Ti$_{8}$C$_{5}$ (R$\bar{3}$m), r2SCAN-relaxed structure / LAK + Boltzmann transport with a constant mean free path (remark: the same calculation in r2SCAN missed its lab check) / apparent carrier density 1/(e·abs(⟨R$_{H}$⟩)) at 295 K 1.87 ×10²² cm⁻³ / Hall mobility per nm of mean free path at 295 K 1.06 cm² V⁻¹ s⁻¹
SrTl (Pm$\bar{3}$m), r2SCAN-relaxed structure / r2SCAN + Boltzmann transport with a constant mean free path (remark: this method missed its lab check; the bands' parts of the mean Hall coefficient nearly cancel, so unequal scattering could change even its sign) / apparent carrier density 1/(e·abs(⟨R$_{H}$⟩)) at 295 K 10.6 ×10²² cm⁻³ / Hall mobility per nm of mean free path at 295 K 0.429 cm² V⁻¹ s⁻¹
SrPt$_{2}$Cd$_{4}$ (P4$_{2}$/mnm), r2SCAN-relaxed structure / PBEsol + Boltzmann transport with a constant mean free path (remark: the same calculation in r2SCAN missed its lab check) / apparent carrier density 1/(e·abs(⟨R$_{H}$⟩)) at 295 K 22.3 ×10²² cm⁻³ / Hall mobility per nm of mean free path at 295 K 0.188 cm² V⁻¹ s⁻¹
TaPtTe5 (Cmcm), r2SCAN structure, axes a < b < c / PBEsol + Boltzmann transport with a constant mean free path (remark: the same calculation in r2SCAN missed its lab check; without dispersion, so weakly bound layers or chains may lie too far apart; so anisotropic that a polycrystal's value can lie far from the mean) / apparent carrier density 1/(e·abs(⟨R$_{H}$⟩)) at 295 K 0.715 ×10²² cm⁻³ / Hall mobility per nm of mean free path at 295 K 2.16 cm² V⁻¹ s⁻¹
Li$_{3}$Tl (Fm$\bar{3}$m), r2SCAN-relaxed structure / PBEsol + Boltzmann transport with a constant mean free path (remark: the same calculation in r2SCAN missed its lab check) / apparent carrier density 1/(e·abs(⟨R$_{H}$⟩)) at 295 K 10.0 ×10²² cm⁻³ / Hall mobility per nm of mean free path at 295 K 0.602 cm² V⁻¹ s⁻¹
Pd$_{5}$In$_{3}$ (Pbam), r²SCAN meta-GGA geometry, axes labelled b, a, c from longest to shortest / LAK + Boltzmann transport with a constant mean free path (remark: the same calculation in r2SCAN missed its lab check; the mean Hall coefficient's sign depends on the scattering that is assumed) / apparent carrier density 1/(e·abs(⟨R$_{H}$⟩)) at 295 K 3.23 ×10²² cm⁻³ / Hall mobility per nm of mean free path at 295 K 1.25 cm² V⁻¹ s⁻¹
face-centered cubic Al, r2SCAN-relaxed structure / HSE06 + Boltzmann transport with a constant mean free path (remark: the same calculation in r2SCAN missed its lab check) / apparent carrier density 1/(e·abs(⟨R$_{H}$⟩)) at 295 K 15.1 ×10²² cm⁻³ / Hall mobility per nm of mean free path at 295 K 0.794 cm² V⁻¹ s⁻¹
Nb$_{2}$InC MAX phase, r2SCAN-relaxed structure / r2SCAN + Boltzmann transport with a constant mean free path (remark: this method missed its lab check) / apparent carrier density 1/(e·abs(⟨R$_{H}$⟩)) at 295 K 6.82 ×10²² cm⁻³ / Hall mobility per nm of mean free path at 295 K 0.621 cm² V⁻¹ s⁻¹
MgGa$_{2}$ (P6$_{3}$/mmc), r2SCAN-relaxed structure / HSE06 + Boltzmann transport with a constant mean free path (remark: the same calculation in r2SCAN missed its lab check) / apparent carrier density 1/(e·abs(⟨R$_{H}$⟩)) at 295 K 1.49 ×10²² cm⁻³ / Hall mobility per nm of mean free path at 295 K 2.52 cm² V⁻¹ s⁻¹
eta-Nb$_{3}$Ni$_{2}$Si, r2SCAN-relaxed structure / LAK + Boltzmann transport with a constant mean free path (remark: the same calculation in r2SCAN missed its lab check; may not be converged) / apparent carrier density 1/(e·abs(⟨R$_{H}$⟩)) at 295 K 0.980 ×10²² cm⁻³ / Hall mobility per nm of mean free path at 295 K 2.22 cm² V⁻¹ s⁻¹
LiPdH (P4/mmm), r2SCAN-relaxed structure / LAK + Boltzmann transport with a constant mean free path (remark: the same calculation in r2SCAN missed its lab check) / apparent carrier density 1/(e·abs(⟨R$_{H}$⟩)) at 295 K 7.14 ×10²² cm⁻³ / Hall mobility per nm of mean free path at 295 K 0.601 cm² V⁻¹ s⁻¹
L21 Ni$_{2}$CuSb, r2SCAN-relaxed structure / LAK + Boltzmann transport with a constant mean free path (remark: the same calculation in r2SCAN missed its lab check; the lattice has imaginary phonons at 295 K in one or more functionals) / apparent carrier density 1/(e·abs(⟨R$_{H}$⟩)) at 295 K 10.8 ×10²² cm⁻³ / Hall mobility per nm of mean free path at 295 K 0.762 cm² V⁻¹ s⁻¹
Ni2HfSb (P63/mmc), r2SCAN structure / r2SCAN + Boltzmann transport with a constant mean free path (remark: this method missed its lab check; so anisotropic that a polycrystal's value can lie far from the mean) / apparent carrier density 1/(e·abs(⟨R$_{H}$⟩)) at 295 K 2.00 ×10²² cm⁻³ / Hall mobility per nm of mean free path at 295 K 2.06 cm² V⁻¹ s⁻¹
SrAu2In2 (Pnma), r2SCAN structure, axes b < a < c / r2SCAN + Boltzmann transport with a constant mean free path (remark: this method missed its lab check; the bands' parts of the mean Hall coefficient nearly cancel, so unequal scattering could change even its sign) / apparent carrier density 1/(e·abs(⟨R$_{H}$⟩)) at 295 K 7.08 ×10²² cm⁻³ / Hall mobility per nm of mean free path at 295 K 0.431 cm² V⁻¹ s⁻¹
YMgZn (P$\bar{6}$2m), r2SCAN-relaxed structure / r2SCAN + Boltzmann transport with a constant mean free path (remark: this method missed its lab check; so anisotropic that a polycrystal's value can lie far from the mean) / apparent carrier density 1/(e·abs(⟨R$_{H}$⟩)) at 295 K 1.46 ×10²² cm⁻³ / Hall mobility per nm of mean free path at 295 K 2.59 cm² V⁻¹ s⁻¹
purple plague (AuAl$_{2}$), r2SCAN-relaxed structure / PBEsol + Boltzmann transport with a constant mean free path (remark: the same calculation in r2SCAN missed its lab check) / apparent carrier density 1/(e·abs(⟨R$_{H}$⟩)) at 295 K 3.29 ×10²² cm⁻³ / Hall mobility per nm of mean free path at 295 K 1.88 cm² V⁻¹ s⁻¹
Bi$_{2}$Ge$_{3}$Te$_{6}$ (R3m), r2SCAN-relaxed structure / PBEsol + Boltzmann transport with a constant mean free path (remark: the same calculation in r2SCAN missed its lab check; without dispersion, so weakly bound layers or chains may lie too far apart; it has a gap, or nearly one, in some functional, so may be no metal) / apparent carrier density 1/(e·abs(⟨R$_{H}$⟩)) at 295 K 0.0574 ×10²² cm⁻³ / Hall mobility per nm of mean free path at 295 K 8.10 cm² V⁻¹ s⁻¹
Y3Ni6Ga2 (Im-3m), r2SCAN structure / PBEsol + Boltzmann transport with a constant mean free path (remark: the same calculation in r2SCAN missed its lab check) / apparent carrier density 1/(e·abs(⟨R$_{H}$⟩)) at 295 K 4.14 ×10²² cm⁻³ / Hall mobility per nm of mean free path at 295 K 0.628 cm² V⁻¹ s⁻¹
ScPdGa (Pnma), structure optimized with r2SCAN, axes chosen so that c > a > b / HSE06 + Boltzmann transport with a constant mean free path (remark: the same calculation in r2SCAN missed its lab check; so anisotropic that a polycrystal's value can lie far from the mean) / apparent carrier density 1/(e·abs(⟨R$_{H}$⟩)) at 295 K 6.99 ×10²² cm⁻³ / Hall mobility per nm of mean free path at 295 K 0.664 cm² V⁻¹ s⁻¹
RhTe2 (Pa-3), r2SCAN structure / r2SCAN + spin-orbit coupling + Boltzmann transport with a constant mean free path (remark: the same calculation in r2SCAN missed its lab check) / apparent carrier density 1/(e·abs(⟨R$_{H}$⟩)) at 295 K 2.85 ×10²² cm⁻³ / Hall mobility per nm of mean free path at 295 K 1.42 cm² V⁻¹ s⁻¹
PdTe$_{2}$ (P$\bar{3}$m1), r2SCAN-relaxed structure / PBEsol + Boltzmann transport with a constant mean free path (remark: the same calculation in r2SCAN missed its lab check; without dispersion, so weakly bound layers or chains may lie too far apart) / apparent carrier density 1/(e·abs(⟨R$_{H}$⟩)) at 295 K 1.43 ×10²² cm⁻³ / Hall mobility per nm of mean free path at 295 K 3.18 cm² V⁻¹ s⁻¹
L12 ScPd3 (Pm-3m), r2SCAN structure / LAK + Boltzmann transport with a constant mean free path (remark: the same calculation in r2SCAN missed its lab check) / apparent carrier density 1/(e·abs(⟨R$_{H}$⟩)) at 295 K 2.23 ×10²² cm⁻³ / Hall mobility per nm of mean free path at 295 K 2.06 cm² V⁻¹ s⁻¹
SrBi$_{3}$ (Pm$\bar{3}$m), r2SCAN-relaxed structure / r2SCAN + spin-orbit coupling + Boltzmann transport with a constant mean free path (remark: the same calculation in r2SCAN missed its lab check; without dispersion, so weakly bound layers or chains may lie too far apart) / apparent carrier density 1/(e·abs(⟨R$_{H}$⟩)) at 295 K 2.10 ×10²² cm⁻³ / Hall mobility per nm of mean free path at 295 K 1.83 cm² V⁻¹ s⁻¹
C15 CaPd$_{2}$ (Fd$\bar{3}$m), r2SCAN-relaxed structure / r2SCAN + spin-orbit coupling + Boltzmann transport with a constant mean free path (remark: the same calculation in r2SCAN missed its lab check) / apparent carrier density 1/(e·abs(⟨R$_{H}$⟩)) at 295 K 5.15 ×10²² cm⁻³ / Hall mobility per nm of mean free path at 295 K 0.753 cm² V⁻¹ s⁻¹
Ta$_{5}$B$_{6}$ (Cmmm), r²SCAN meta-GGA geometry, axes labelled b, c, a from longest to shortest / r2SCAN + spin-orbit coupling + Boltzmann transport with a constant mean free path (remark: the same calculation in r2SCAN missed its lab check) / apparent carrier density 1/(e·abs(⟨R$_{H}$⟩)) at 295 K 2.10 ×10²² cm⁻³ / Hall mobility per nm of mean free path at 295 K 2.21 cm² V⁻¹ s⁻¹
YMg$_{4}$Cu (Cmmm), r²SCAN meta-GGA geometry, axes labelled b, a, c from longest to shortest / PBEsol + Boltzmann transport with a constant mean free path (remark: the same calculation in r2SCAN missed its lab check; so anisotropic that a polycrystal's value can lie far from the mean) / apparent carrier density 1/(e·abs(⟨R$_{H}$⟩)) at 295 K 3.51 ×10²² cm⁻³ / Hall mobility per nm of mean free path at 295 K 0.891 cm² V⁻¹ s⁻¹
La$_{3}$Ni$_{4}$Ga$_{2}$ (C2/m), relaxed using the r2SCAN functional, b the shortest axis and a the longest / r2SCAN + Boltzmann transport with a constant mean free path (remark: this method missed its lab check; the bands' parts of the mean Hall coefficient nearly cancel, so unequal scattering could change even its sign) / apparent carrier density 1/(e·abs(⟨R$_{H}$⟩)) at 295 K 3.73 ×10²² cm⁻³ / Hall mobility per nm of mean free path at 295 K 0.919 cm² V⁻¹ s⁻¹
Heusler LuNi$_{2}$Sn, r2SCAN-relaxed structure / HSE06 + Boltzmann transport with a constant mean free path (remark: the same calculation in r2SCAN missed its lab check) / apparent carrier density 1/(e·abs(⟨R$_{H}$⟩)) at 295 K 1.77 ×10²² cm⁻³ / Hall mobility per nm of mean free path at 295 K 2.67 cm² V⁻¹ s⁻¹
LiMgPdSb (F$\bar{4}$3m), r2SCAN-relaxed structure / HSE06 + Boltzmann transport with a constant mean free path (remark: the same calculation in r2SCAN missed its lab check; the lattice has imaginary phonons at 295 K in one or more functionals) / apparent carrier density 1/(e·abs(⟨R$_{H}$⟩)) at 295 K 0.919 ×10²² cm⁻³ / Hall mobility per nm of mean free path at 295 K 1.03 cm² V⁻¹ s⁻¹
La$_{3}$Tl$_{5}$ (Cmcm), structure optimized with r2SCAN, axes chosen so that c > a > b / HSE06 + Boltzmann transport with a constant mean free path (remark: the same calculation in r2SCAN missed its lab check) / apparent carrier density 1/(e·abs(⟨R$_{H}$⟩)) at 295 K 2.12 ×10²² cm⁻³ / Hall mobility per nm of mean free path at 295 K 0.945 cm² V⁻¹ s⁻¹
fcc Au, r2SCAN-relaxed structure / PBEsol + Boltzmann transport with a constant mean free path (remark: the same calculation in r2SCAN missed its lab check) / apparent carrier density 1/(e·abs(⟨R$_{H}$⟩)) at 295 K 9.50 ×10²² cm⁻³ / Hall mobility per nm of mean free path at 295 K 0.770 cm² V⁻¹ s⁻¹
Cr3Si-type Mo$_{3}$Pt, r2SCAN-relaxed structure / PBEsol + Boltzmann transport with a constant mean free path (remark: the same calculation in r2SCAN missed its lab check; the lattice has imaginary phonons at 295 K in one or more functionals) / apparent carrier density 1/(e·abs(⟨R$_{H}$⟩)) at 295 K 15.9 ×10²² cm⁻³ / Hall mobility per nm of mean free path at 295 K 0.427 cm² V⁻¹ s⁻¹